With DFT-LDA, we obtain for Pb<sub>3</sub>Si<sub>2</sub> (space group R-3m) a computed bandgap of 0.0 eV.
Calculations on Ga<sub>3</sub>PtLa (space group I4mm) with DFT (PBEsol) (remark: without LO-TO splitting) yield a highest-frequency Γ mode without LO–TO splitting of 224 cm-1.
Calculations on TaWN (space group P31m) with DFT (PBEsol) yield a V/N of 13 Å3/atom.
With hybrid DFT (HSE06), we obtain for LuLaS<sub>2</sub> (space group P4/mmm) a density of states N(E) averaged over approximately E<sub>F</sub> ± 0.2 eV of 0.428 states/eV per atom, a Fermi-surface average of v<sub>F</sub> of 8.474 10⁵ m/s, a Hill-averaged shear modulus G<sub>H</sub> of 42.43 GPa, a Hill-averaged Young's modulus of 110.8 GPa, a single-crystal elastic constant C11 of 150.9 GPa and a single-crystal elastic constant C12 of 108.0 GPa.